Computed values

At the r²SCAN + transition-state theory with r²SCAN vibrations level, the W adatom on Si-terminated C11b WSi2(101) (ideal cut, lowest-energy termination) (remark: this method missed its lab check on pure metals' adatoms; a lower path may exist; uses lower magnetic states in which it wasn't relaxed; this ideal face wouldn't be stable in equilibrium; may not be converged with the cell's size) shows a log10 of the surface diffusion coefficient for mass transport times layer thickness, δD_s in cm³/s, at 100 °C across [010] for the stoichiometric crystal of -66.1, a log10 of the surface diffusion coefficient for mass transport times layer thickness, δD_s in cm³/s, at 300 °C across [010] for the stoichiometric crystal of -45.9 and a log10 of the surface diffusion coefficient for mass transport times layer thickness, δD_s in cm³/s, at 400 °C across [010] for the stoichiometric crystal of -40.3.